Calculated properties

We ran hybrid DFT (HSE06) on the (100) surface of BeHg3Te4 (I-42m) (12.6 Å film) (remark: doubtful: the cells may differ in a second way, such as a distortion that only some of them made, so their differences needn't come from the stated change) and found that its mean distance to the nearest neighbour is 2.686 Å, its distance between the film's outermost nuclei is 13.59 Å and its shortest distance between two atoms is 2.431 Å.
When monoclinic GeMg₂O₈Sn₂ (C2) is calculated with MS2, the mean electron effective mass is 0.31 m_e.